Simulation summary

crystal  case  theory  remark  Cu 2p3/2 core-level binding energy relative to E$_F$ (calibrated against one experimental peak) [eV]  ΔE$_B$(Cu 2p3/2) relative to the substrate line [eV]
bare Cu(111) slab  surface Cu atom (bonded to 9 Cu, and to As of the adsorbate; 0.1 Å above the adsorbate-free surface's top heavy atom) beside intact adsorbed AsMe3, adsorption density 1.14 nm⁻²  RPBE ΔSCF on r2SCAN+rVV10 geometries  its lab check passed, but had no case like this  933.01  0.20